HSE06 on r²SCAN geometries run on a-In–Ga–Zn–O with cation ratio In:Ga:Zn = 2:1:1, O atom (bonded to 3 In; 3.98 Å from the defect) at interstitial H (charge +1; as a hydroxyl; nearest metals In at 2.6 Å, Ga at 2.6 Å, In at 2.7 Å, Ga at 2.8 Å and In at 2.8 Å) (remark: such values missed their lab check; a learned potential made the glass) finished: ¹⁷O C_Q = -2.97 MHz
scalar-relativistic LDA run on an isolated pair of neutral Cr and Nb atoms, lowest electronic state found, head-on collision, by centre-of-mass energy (remark: not checked against measurements) finished: r_min at 1000 eV = 0.584 Å, r_min at 3000 eV = 0.4041 Å
ωB97X-D3(BJ) run on gaseous FeF(CO)3⁺, quintet, cation of: tricarbonylfluoroiron finished: distance between the iron and fluorine atoms = 1.743 Å, length of the shortest bond between central Fe and ligand C = 2.170 Å, longest centre–ligand distance r_max(Fe–C) = 2.184 Å, smallest angle subtended at iron by two bonded carbon atoms = 100 °, largest angle subtended at Fe by two C atoms = 125 °, C-Fe-F bond angle (min.) = 101 °
r²SCAN+rVV10 run on ZrCp(NMe2)3 adsorbed on AlN(0001), with NH2 on three in four of the top Al atoms and NH3 on the rest, adsorbed as the whole molecule, 1.00 per square nanometre (remark: the slab has an unscreened polarization field) finished: deformation energy of the surface = 0.02 eV, E(adsorbate in adsorbed geometry) − E(relaxed free adsorbate) = 0.13 eV, adsorbate-slab interaction energy, excluding deformation energies = -0.89 eV, nonlocal dispersion component of E_ads = -0.66 eV
rev-vdW-DF2 run on CHNCH on Si-terminated tetragonal MoSi2(112) (remark: the surface itself rearranges) finished: sum of net atomic Bader charges over the adsorbate = -2.03 e, ΔΦ_ads at an area of 1.24 nm² per adsorbate = -0.33 eV, wavenumber of the stiffest harmonic adsorbate mode = 3059 cm^-1
DFT (PBEsol) run on tetragonal (P42/nmc) phase of ZrO2 doped with Ca on 3.12% of cation sites, with 1.56% of the O sites vacant for charge compensation, epitaxially strained to the (001) plane of the polar phase at 0% biaxial strain, in its own lowest-energy orientation, single Zr31CaO63 SQS (remark: not checked against measurements) finished: minimum pseudocubic lattice parameter = 5.055 Å, pseudocubic lattice parameter bpc, with apc ≤ bpc ≤ cpc = 5.071 Å, longest edge of the pseudocubic cell = 5.259 Å
PW6B95-D3(BJ)//ωB97X-D3(BJ) run on the gas-phase ligand exchange TaCl5 + Si2H6 → TaHCl4 + SiH3SiH2Cl (remark: not checked against measurements) finished: enthalpy of activation at 298 K (singlet pathway, from separated reactants) = 67.7 kJ/mol
r²SCAN+rVV10 run on a free-standing (001) film of 6 cation layers cut from tetragonal (P42/nmc) ZrO2, indexed on a 3.6 × 3.6 × 5.2 Å cell, at +1.5% biaxial strain, bare (remark: not checked against measurements; it may have no barrier to the lower form; only metastable) finished: layer-resolved ECoN averaged over both slab faces, cation layer 1 from the surface = 4.75, layer-resolved ECoN averaged over both slab faces, cation layer 2 from the surface = 5.8, layer-resolved ECoN averaged over both slab faces, cation layer 3 from the surface = 6.0
transition-state theory on rev-vdW-DF2//r²SCAN+rVV10 (no better than guessing on published processes) run on bare Mo(110) versus amorphous Si3N4 with 4.3 NH2 and 4.3 NH per nm², initial uptake of MoO2Br2 after the inhibitor aniline (100 Pa; a full layer wherever it stays), precursor at 10 Pa (remark: this method missed its lab check on sticking probabilities; first steps on ideal surfaces, not a film's selectivity; one patch of a glass that a learned potential made; the slab has a lower form; this approach missed its lab check on selectivity) finished: log10 of the ratio of the uptake rate on Mo(110) to that on Si3N4 at 250 °C = -11.8, log10 of the ratio of the uptake rate on Mo(110) to that on Si3N4 at 400 °C = -10.3, log10 of the ratio of the uptake rate on Mo(110) to that on Si3N4 at 550 °C = -9.0
HSE06 on r²SCAN geometries run on a-In–Ga–Zn–O with cation ratio In:Ga:Zn = 2:2:1, In atom (bonded to 5 O; 2.83 Å from the defect) at interstitial H (charge +1; as a hydroxyl; nearest metals Ga at 2.2 Å, Ga at 2.5 Å, Ga at 2.7 Å, In at 2.8 Å and Ga at 3.3 Å) (remark: such values missed their lab check, which had only other elements; a learned potential made the glass) finished: QCC C_Q for In-115 = 261 MHz
transition-state theory on rev-vdW-DF2//r²SCAN+rVV10 run on Cu (111), bare, reaction Ru(EtCp)2 → C14H17Ru* + H* (by C-H scission; Ru(EtCp)2 = bis(ethylcyclopentadienyl)ruthenium) at a full inhibitor layer of 3-hexyne (bound by hexyne → C6H9* + ½ H2; 2.7 per nm²), A = 1.48 nm², P = 10 Pa (remark: not checked against measurements; an unconfirmed saddle; the inhibitors move aside, over an unknown barrier; with estimated vibrations) finished: kB T² d ln k/dT for the reaction from the adsorbed state at 250 °C = 1.65 eV, lg(k/s⁻¹) for the reaction starting from the adsorbed state, 250 °C = -2.1, log10 of the backward rate constant (s⁻¹) at 250 °C = 6.8, log10 γ (γ = reaction probability per collision) at 250 °C = -15.9
RPBE//r²SCAN+rVV10 run on CoCl2 (10-14) with one CoCl2 unit added, reaction Co(py)2* + 2 Cl* → CoCl2(py)2(g) (py = pyridine) at the added Co atom (originally bonded to 4 Cl), 1.49 nm² surface cell (remark: not checked against measurements; its electronic state is in doubt) finished: etch product desorption energy = -0.15 eV
PBEsol on rescaled r²SCAN geometries run on hexagonal tantalum silicide (TaSi2) (P6222), V_Ta–F complex, F coordinated by 2 Si, vacancy formation energy included, F from HF releasing H2, removed Ta referenced to elemental Ta (remark: not checked against measurements) finished: solution energy without ZPE correction = 4.66 eV, solution energy with zero-point vibrational energy (ZPVE) evaluated at the r2SCAN level = 4.60 eV
r²SCAN+rVV10 run on bare (0001)-oriented ruthenium surface, surface Ru atom (bonded to 9 Ru, and to 2 C of the adsorbate; 0.2 Å above the adsorbate-free surface's top heavy atom) beside intact adsorbed tricarbonyl(1,3-cyclohexadiene)ruthenium, adsorbed at a surface density of 0.99 × 10¹⁴ per cm² (remark: at best metastable, as a reacted form is lower) finished: minimum Ru–Ru bond length = 2.68 Å, largest bonded Ru–Ru distance = 2.81 Å, length of the shortest ruthenium–carbon bond to the adsorbate = 2.19 Å, longest Ru–C(ads) bond length = 2.20 Å
scalar-relativistic r²SCAN run on scandium–strontium neutral-atom pair in isolation, lowest electronic state found, positive when Sr carries the partial positive charge finished: dipole moment at a separation of 2 Å = 1.72 D, dipole moment at a separation of 2.2 Å = 2.60 D, dipole moment at a separation of 2.4 Å = 2.80 D, dipole moment at a separation of 2.6 Å = 0.30 D, dipole moment at a separation of 2.8 Å = 0.70 D, dipole moment at a separation of 3 Å = 1.00 D
r²SCAN ΔSCF on r²SCAN+rVV10 geometries run on a-Al2O3 with F coverage of 7.2 nm⁻², surface Al atom (bonded to 2 F and O, and to 2 F of the adsorbate; 0.9 Å below the adsorbate-free surface's top heavy atom) beside reacted NF3 (split into NO (with O from the slab, with no bond to the surface) and 3 × F (on Al)), adsorbed at a surface density of 0.90 × 10¹⁴ per cm² (remark: its lab check passed, but had no case like this; one small patch, and a learned potential made the glass; the surface is metastable, as it has a lower form; other products may be lower) finished: ΔEB(Al 2p3/2) relative to the substrate line = 0.86 eV, ΔBE_initial(Al 2p3/2) vs. substrate peak = 0.30 eV, ΔBE_final(Al 2p3/2) vs. substrate peak = 0.56 eV
LAK on r²SCAN geometries run on a-InGaZnO4 (cooling rate 270 K/ps), In atom (bonded to 6 O; 3.31 Å from the defect) at interstitial H (charge -1; as H on metal; nearest metals Ga at 1.5 Å, Zn at 2.5 Å, In at 2.6 Å, Zn at 2.9 Å and In at 3.3 Å) (remark: such values missed their lab check, which had only other elements; a learned potential made the glass; usually not the lowest form at this charge) finished: QCC C_Q for In-115 = 269 MHz
LC-ωPBE-D3(BJ)/SMD//B3LYP-D4 run on OH⁻ attack on Si(GeH3)(SiH3)(OH)–H (molecular model of SiGe) in water with rupture of the Si–H bond, associative pathway, 3 additional explicit waters, etchant concentration 1 mol/L (remark: this method missed its lab check) finished: ΔGRC relative to isolated reactants (T = 25 °C) = -9.7 kJ/mol, first transition-state free energy with respect to infinitely separated reactants (silicon–oxygen bond formation and hydrogen transfer, 25 °C) = 39.6 kJ/mol, free energy ΔG of the reaction intermediate referenced to infinitely separated reactants (adduct, 25 °C) = 13.3 kJ/mol, ΔG(separated reactants → TS2) at 25 °C (2 H transfers with Si–H bond breaking) = 45.1 kJ/mol, G_rel of the product complex (25 °C, reference: infinitely separated reactants) = -77.1 kJ/mol
HSE06 ΔSCF run on nitrided SiO2 on the polar faces of 4H-SiC, Si atom (bonded to 3 O at 1.61 to 1.64 Å and 1 Si at 2.57 Å; 1.3 Å from the defect's centre; 4.9 Å into the amorphous SiO2 from the interface at the Si face (0001) of 4H-SiC) at an O vacancy (charge 0; 4.6 Å into the amorphous SiO2 from the interface at the Si face (0001) of 4H-SiC) in a stack (remark: atoms' shifts narrowly missed their lab check; one small model of the interface; the frozen core made Si's shifts 12% too large in test molecules; includes this model's interface dipole) finished: Si 2p core-level shift (CLS) referenced to the average binding energy inside the 4H-SiC with the defect absent = 2.12 eV
r²SCAN+rVV10 run on α-cristobalite SiO2(101) surface with 4.9 single silanol groups per nm², C atom (in C3H7Cl3MoO; bonded to 3 H and C; one of 2 alike) of the adsorbed product of the step O-MoCl4* + iPrOH → O-MoCl3(OiPr)* + HCl (earlier: MoCl5 binds at O-H and loses Cl as HCl), adsorbed at a surface density of 0.61 × 10¹⁴ per cm² (remark: the product may have lower forms) finished: internuclear distance of the carbon-hydrogen bond = 1.09 Å, d(C–C) = 1.52 Å, height z (z = 0 at the top heavy atom of the adsorbate-free surface) = 2.7 Å
B2GP-PLYP-D3(BJ)//ωB97X-D3(BJ) run on gaseous TaFCl3, name: trichlorofluorotantalum (remark: not checked against measurements) finished: IE_v = 7.76 eV, IE_ad = 7.14 eV, vertical electron affinity = 1.13 eV, adiabatic electron affinity EA_ad = 1.85 eV, VDE of the anion = 2.74 eV
transition-state theory on r²SCAN+rVV10 run on amorphous Ta2O5 with 4.7 OH per nm², MoCl5 adsorbed on a full inhibitor layer of aniline (bound by aniline + OH* → C6H6N* + H2O; 3.9 per nm²), less one molecule per cell,, 1.27 nm² cell, gas at 10 Pa (remark: not checked against measurements; one patch of a glass that a learned potential made; the adsorbed precursor is ionized, so this holds only at about one per cell; the slab has a lower form; with estimated vibrations) finished: lg θeq for molecular adsorption at 400 °C, with no reactions considered = -5.4
PBE0-D3(BJ)//ωB97X-D3(BJ) run on gas-phase dissociative electron attachment e⁻ + Ti(NH2)2(NMe2)2 → Ti(NH2)(NMe2)2 + NH2⁻ (remark: not checked against measurements) finished: 0 K thermochemical limit for the reaction = 3.10 eV
PW6B95-D3(BJ)//ωB97X-D3(BJ) run on the gas-phase oxidative addition Rh(EtCp)(CO) + NH3 → RhH(EtCp)(NH2)(CO) (remark: the same calculation in ωB97M-V missed its lab check on transition metals' reaction enthalpies) finished: molar reaction enthalpy ΔrH at T = 298 K = -42.1 kJ/mol
ωB97M-V//ωB97X-D3(BJ) run on the product complex of the gas-phase ligand exchange InF3 + Al(CH3)3 → In(CH3)F2 + Al(CH3)2F, singlet (remark: not checked against measurements) finished: relative enthalpy ΔH at 298 K (isolated reactants taken as zero) = -362.5 kJ/mol
ωB97M-V without VV10//ωB97X-D3(BJ) run on gaseous GaMeI, name: iodo(methyl)gallium (remark: not checked against measurements) finished: isotropic static electronic polarizability = 13.0 Å3
r2SCAN meta-GGA run on a-In–Ga–Zn–O with cation ratio In:Ga:Zn = 1:3:6, O atom (bonded to 1 In and 2 Zn; 2.99 Å from the defect) at an O vacancy holding two H (charge 0; as two H on metals; the missing O was bonded to 1 Ga and 3 Zn; nearest metals Zn at 2.0 Å, Zn at 2.1 Å, Ga at 2.6 Å, Zn at 2.8 Å and Zn at 3.3 Å) (remark: not checked against measurements; a learned potential made the glass; with the core hole its sign may differ) finished: O 1s BE shift (initial state only) vs. mean O BE of the defect-free film = -0.70 eV, O 1s BE shift (initial state only, same atom, defective minus pristine) = -0.26 eV
B2GP-PLYP-D3(BJ)//ωB97X-D3(BJ) run on the gas-phase dissociative electron attachment e⁻ + NbOCl3 → NbOCl2⁻ + Cl (remark: not checked against measurements; a ground state's spin is unsure) finished: 0 K thermochemical limit for the reaction = 2.55 eV
r2SCAN meta-GGA run on wurtzite Al0.67Sc0.33N with Y on 8.33% of the cation sites, (0001) film at +1% biaxial strain, one quasi-random Al28Sc16Y4N48 cell, uniform polarization reversal through the layered hexagonal structure (remark: the same calculation in r2SCAN+rVV10 missed its lab check; real films switch at far lower fields) finished: intrinsic coercive field from max. dE/dP along the path, forward switching = 18.3 MV/cm, intrinsic Ec from the steepest slope of the path (backward) = 18.5 MV/cm
harmonic transition-state theory on RPBE//rev-vdW-DF2 run on scission of HCO* into CH* and O* on γ-TiAl(110) terminated by Al finished: log10 of the forward rate constant in s⁻¹ at 200 °C = 10.8, log10 of the forward rate constant in s⁻¹ at 300 °C = 11.2, log10 of the forward rate constant in s⁻¹ at 400 °C = 11.6, log10 of the reverse rate constant in s⁻¹ at 300 °C, per site at unit coverages = -7.5
r²SCAN+rVV10//rev-vdW-DF2 run on the reaction (CH3)2NNH2* → CH3N(CH2)NH2* + H* on Mo(110) precovered with 1.8 CH2CHCHCH2 per nm², 1.12 nm² cell (remark: the same calculation in rev-vdW-DF2 missed its lab check on clean surfaces' barriers; any barrier to entering the layer is left out) finished: apparent activation energy relative to the gas-phase reactant = -1.16 eV
r²SCAN-D4//ωB97X-D3(BJ) run on gas-phase ion-pair formation e⁻ + GeCl2(NMe2)2 → GeCl2(NMe2)⁻ + NMe2⁺ + e⁻ (remark: not checked against measurements; a ground state's spin is unsure; the ion is taken intact, though it has a lower isomer) finished: 0 K thermochemical limit for the reaction = 8.37 eV